O vacancy with added NH near the interface of amorphous HfO2 on amorphous In2O3, 1.3 Å deep in a-In2O3, measured from interface 1 by HISS (remark: one site in one model; one charge is only metastable; the glass itself may hold the carrier; the passivant doesn't stay bonded at the defect; a nearby site is lower; a lower state of another sort isn't counted; includes a wider rearrangement of the stack; its depth differs with its charge; the same calculation in HSE06 missed its lab check) → transition level above valence band of amorphous In2O3 (+4/+3) 3.30 eV